Computed values

CuAlCl4 (I-4), Ge substituting for Al, 1 in 5; GGA-PBEsol (remark: doubtful); lattice parameter along the a axis: 5.524 Å
ordered Sn0.1875Ge0.75Si0.0625 (Pm); r²SCAN; lattice parameter along the a axis: 7.139 Å; lattice parameter b: 4.120 Å; c-axis lattice parameter: 13.51 Å
ordered Ge0.125Si0.875 (P-4m2), P substitutional on Si (site 3 of 8), with 7.14% phosphorus; r²SCAN; lattice parameter along the a axis: 3.876 Å; c-axis lattice parameter: 21.52 Å; average bond length at the dopant site (4 nearest neighbors): 2.300 Å; volume change per atom: -1.189 %
D019 WIr3 (P63/mmc), Y substituting for W, 1 in 6; r²SCAN; lattice parameter along the a axis: 5.538 Å; c-axis lattice parameter: 4.436 Å; average bond length at the dopant site (12 nearest neighbors): 2.818 Å; volume change per atom: 1.994 %
Ga7P3As4 (Imm2); r²SCAN; lattice parameter along the a axis: 3.941 Å; lattice parameter b: 3.941 Å; c-axis lattice parameter: 39.01 Å
Be2CuGaTe4 (beryllium copper gallium telluride) (I-42m), Se substitutional on Te, 1 out of 16; r²SCAN; lattice parameter along the a axis: 5.821 Å; c-axis lattice parameter: 11.62 Å; average bond length at the dopant site (4 nearest neighbors): 2.385 Å; volume change per atom: -1.394 %
Hg5ZnSeTe5 (P1); r²SCAN; lattice parameter along the a axis: 4.552 Å; lattice parameter b: 9.098 Å; c-axis lattice parameter: 10.16 Å
Mg3Y2Cu (R-3m), Lu substituting for Y, 1 in 8; r²SCAN; lattice parameter along the a axis: 5.840 Å; c-axis lattice parameter: 14.08 Å; average bond length at the dopant site (16 nearest neighbors): 3.428 Å; volume change per atom: -0.638 %
MnFeHfSi2 (manganese iron hafnium silicide) (I-4m2); r²SCAN; lattice parameter along the a axis: 3.670 Å; c-axis lattice parameter: 10.49 Å
Au5AgSb (gold silver antimonide) (P4/mmm), Cd substitutional on Sb, 1 out of 4; r²SCAN; lattice parameter along the a axis: 4.021 Å; c-axis lattice parameter: 8.461 Å; average bond length at the dopant site (8 nearest neighbors): 2.852 Å; volume change per atom: -0.610 %
YRh3B2 (yttrium rhodium boride) (P6/mmm), N substitutional on B, 1 out of 12; r²SCAN; lattice parameter along the a axis: 5.363 Å; c-axis lattice parameter: 3.145 Å; average bond length at the dopant site (6 nearest neighbors): 2.205 Å; volume change per atom: -0.202 %
Au-Ag compound Au8Ag (I4/mmm); r²SCAN; lattice parameter along the a axis: 8.722 Å; c-axis lattice parameter: 4.141 Å; calculated density: 17.75 g/cm³; nearest-neighbor distance averaged over all atoms: 2.899 Å; minimum atomic pair distance r_min: 2.895 Å
In3AlN3As (Pm); r²SCAN; lattice parameter along the a axis: 5.568 Å; lattice parameter b: 3.537 Å; c-axis lattice parameter: 7.129 Å
Ga2Se2Te (I4_1md), Ni substitutional on Ga, 1 out of 16; r²SCAN; lattice parameter along the a axis: 7.332 Å; c-axis lattice parameter: 10.77 Å; average bond length at the dopant site (4 nearest neighbors): 2.417 Å; volume change per atom: -0.770 %
LiLa2FeO6 (lithium lanthanum iron oxide) (R-3), Br substitutional on Fe, 1 out of 4; r²SCAN (remark: not the ground state); lattice parameter along the a axis: 5.493 Å; c-axis lattice parameter: 13.19 Å; average bond length at the dopant site (6 nearest neighbors): 1.961 Å; volume change per atom: 2.494 %
SnGeTe3 (P-31m); r2SCAN+rVV10; lattice parameter along the a axis: 7.159 Å; c-axis lattice parameter: 7.154 Å; calculated density: 6.005 g/cm³; nearest-neighbor distance averaged over all atoms: 2.652 Å; avg. interlayer spacing: 7.154 Å
ScSbTe (Pnma); r²SCAN; lattice parameter along the a axis: 7.617 Å; lattice parameter b: 4.099 Å; c-axis lattice parameter: 9.851 Å; calculated density: 6.356 g/cm³; nearest-neighbor distance averaged over all atoms: 2.988 Å; minimum atomic pair distance r_min: 2.877 Å
InSiTe3 (P-31m), Tl substitutional on Si, 1 out of 6; r2SCAN+D3(BJ); lattice parameter along the a axis: 7.155 Å; c-axis lattice parameter: 7.152 Å; average bond length at the dopant site (4 nearest neighbors): 2.748 Å; volume change per atom: 1.077 %
La3Pd2NiSn3 (P-62m); r²SCAN; lattice parameter along the a axis: 7.684 Å; c-axis lattice parameter: 4.120 Å; calculated density: 8.231 g/cm³; nearest-neighbor distance averaged over all atoms: 2.925 Å; minimum atomic pair distance r_min: 2.756 Å
Ni3InC (nickel indium carbide) (R-3m); r²SCAN; lattice parameter along the a axis: 5.428 Å; c-axis lattice parameter: 6.645 Å
stannite Cu2CdGeSe4 (I-42m), Pd substituting for Ge, 1 in 5; r²SCAN; lattice parameter along the a axis: 5.721 Å; c-axis lattice parameter: 11.25 Å; average bond length at the dopant site (4 nearest neighbors): 2.454 Å; volume change per atom: -0.300 %
Zr2Ti3CrN6 (zirconium titanium chromium nitride) (P-1), Hf substitutional on Zr, 1 out of 4; r²SCAN; lattice parameter along the a axis: 3.085 Å; lattice parameter b: 5.301 Å; c-axis lattice parameter: 8.092 Å; average bond length at the dopant site (6 nearest neighbors): 2.207 Å; volume change per atom: -0.287 %
Hf4NbS10 (C2/m); r2SCAN+D3(BJ); lattice parameter along the a axis: 13.29 Å; lattice parameter b: 3.570 Å; c-axis lattice parameter: 13.72 Å; calculated density: 5.760 g/cm³; nearest-neighbor distance averaged over all atoms: 2.515 Å; cell angle beta (conventional cell): 92.66 degrees
BaBi4O6Cl2 (I4/mmm); r2SCAN+D3(BJ); lattice parameter along the a axis: 3.936 Å; c-axis lattice parameter: 31.45 Å